Calculated properties

Y2RuAg (space group Fm-3m)
functional: DFT (r2SCAN)
imaginary dielectric function ε_2 (interband only) at 3 eV: 9.2
imaginary dielectric function ε_2 (interband only) at 5 eV: 8.2

Mg3Pt4Al7 (space group C2/m)
functional: DFT (r2SCAN)
imaginary dielectric function ε_2 (interband only) at 0.5 eV: 120
imaginary dielectric function ε_2 (interband only) at 0.75 eV: 78
imaginary dielectric function ε_2 (interband only) at 1 eV: 48
imaginary dielectric function ε_2 (interband only) at 1.25 eV: 36
imaginary dielectric function ε_2 (interband only) at 1.5 eV: 29
imaginary dielectric function ε_2 (interband only) at 2 eV: 20

Ag2CuSbTe4 (space group I-42m)
functional: r2SCAN+rVV10
imaginary dielectric function ε_2 (interband only) at 3 eV: 7.5
imaginary dielectric function ε_2 (interband only) at 5 eV: 8.2

Au3SbTe (space group R3m)
functional: r2SCAN+rVV10
imaginary dielectric function ε_2 (interband only) at 0.5 eV: 6.6
imaginary dielectric function ε_2 (interband only) at 0.75 eV: 5.5
imaginary dielectric function ε_2 (interband only) at 1 eV: 4.7
imaginary dielectric function ε_2 (interband only) at 1.25 eV: 3.6
imaginary dielectric function ε_2 (interband only) at 1.5 eV: 3.2
imaginary dielectric function ε_2 (interband only) at 2 eV: 14

La12MgAl3 (space group P4/mmm)
functional: DFT (r2SCAN)
imaginary dielectric function ε_2 (interband only) at 3 eV: 8.6
imaginary dielectric function ε_2 (interband only) at 5 eV: 6.4

Ni3Cu (space group R-3m)
functional: DFT (r2SCAN)
imaginary dielectric function ε_2 (interband only) at 0.5 eV: 73
imaginary dielectric function ε_2 (interband only) at 0.75 eV: 45
imaginary dielectric function ε_2 (interband only) at 1 eV: 33
imaginary dielectric function ε_2 (interband only) at 1.25 eV: 29
imaginary dielectric function ε_2 (interband only) at 1.5 eV: 24
imaginary dielectric function ε_2 (interband only) at 2 eV: 15

MgNiIn (space group P21/m)
functional: DFT (r2SCAN)
imaginary dielectric function ε_2 (interband only) at 0.5 eV: 30
imaginary dielectric function ε_2 (interband only) at 0.75 eV: 34
imaginary dielectric function ε_2 (interband only) at 1 eV: 29
imaginary dielectric function ε_2 (interband only) at 1.25 eV: 25
imaginary dielectric function ε_2 (interband only) at 1.5 eV: 19
imaginary dielectric function ε_2 (interband only) at 2 eV: 12

Zr5CuSb3 (space group P63/mcm)
functional: DFT (r2SCAN)
imaginary dielectric function ε_2 (interband only) at 0.5 eV: 69
imaginary dielectric function ε_2 (interband only) at 0.75 eV: 42
imaginary dielectric function ε_2 (interband only) at 1 eV: 31
imaginary dielectric function ε_2 (interband only) at 1.25 eV: 26
imaginary dielectric function ε_2 (interband only) at 1.5 eV: 19
imaginary dielectric function ε_2 (interband only) at 2 eV: 19

ordered In0.75Ga0.25 (space group Pmmn)
functional: DFT (r2SCAN)
imaginary dielectric function ε_2 (interband only) at 3 eV: 6.5
imaginary dielectric function ε_2 (interband only) at 5 eV: 1.4

Pt3AuSn6 (space group R-3m)
functional: DFT (r2SCAN)
imaginary dielectric function ε_2 (interband only) at 0.5 eV: 45
imaginary dielectric function ε_2 (interband only) at 0.75 eV: 51
imaginary dielectric function ε_2 (interband only) at 1 eV: 44
imaginary dielectric function ε_2 (interband only) at 1.25 eV: 37
imaginary dielectric function ε_2 (interband only) at 1.5 eV: 30
imaginary dielectric function ε_2 (interband only) at 2 eV: 23

NbMn2Al5 (space group I4/mmm)
functional: DFT (r2SCAN)
imaginary dielectric function ε_2 (interband only) at 3 eV: 15
imaginary dielectric function ε_2 (interband only) at 5 eV: 13

YSc2Ni2 (space group P4/mbm)
functional: DFT (r2SCAN)
imaginary dielectric function ε_2 (interband only) at 3 eV: 12
imaginary dielectric function ε_2 (interband only) at 5 eV: 5.9